Computed values

1. GdAu₂In (Fm3̄m, no. 225): r²SCAN states at Fermi level with spin-orbit coupling 0.40 per eV per atom
2. Ti₂CoIr₂CuIn₂ (P4̄m2, no. 115): r²SCAN states at Fermi level with spin-orbit coupling 0.56 per eV per atom
3. LaIr₂Sn₂ (P2₁/m, no. 11): r²SCAN states at Fermi level with spin-orbit coupling 0.64 per eV per atom
4. Yb₂Co₂SiC (Immm, no. 71): r²SCAN states at Fermi level with spin-orbit coupling 1.74 per eV per atom
5. Pt₂SbTe₃ (P3̄m1, no. 164): r²SCAN+rVV10 states at Fermi level with spin-orbit coupling 0.32 per eV per atom
6. RaRu₂As₂ (I4/mmm, no. 139): r²SCAN states at Fermi level with spin-orbit coupling 0.35 per eV per atom
7. Sb (Pmma, no. 51): r²SCAN+rVV10 states at Fermi level with spin-orbit coupling 0.33 per eV per atom
8. HfTiNiIr (F4̄3m, no. 216): r²SCAN states at Fermi level with spin-orbit coupling 0.91 per eV per atom, cohesive energy with spin-orbit coupling 6.08 eV/atom
9. HfZrCo (Fddd): r²SCAN states at Fermi level with spin-orbit coupling 0.99 per eV per atom, cohesive energy with spin-orbit coupling 5.58 eV/atom
10. TiSbSe3 (Pnma): r²SCAN+rVV10 states at Fermi level with spin-orbit coupling 0.12 per eV per atom
11. CsMg4Pb2 (R-3m): r²SCAN states at Fermi level with spin-orbit coupling 0.31 per eV per atom
12. Y₄Au₂Zn (R3̄m, no. 166): r²SCAN states at Fermi level with spin-orbit coupling 0.56 per eV per atom
13. Zr₂Pd₃Au₃ (R32, no. 155): r²SCAN states at Fermi level with spin-orbit coupling 0.37 per eV per atom
14. Ca₃Pt₇Si₄ (C2/m, no. 12): r²SCAN states at Fermi level with spin-orbit coupling 0.36 per eV per atom, cohesive energy with spin-orbit coupling 5.32 eV/atom
15. Cs2RbPa3S8 (P1): r²SCAN+rVV10 states at Fermi level with spin-orbit coupling 0.36 per eV per atom
16. Mg₃Hf₂Zr₂ (Cmmm, no. 65): r²SCAN states at Fermi level with spin-orbit coupling 0.39 per eV per atom, cohesive energy with spin-orbit coupling 4.00 eV/atom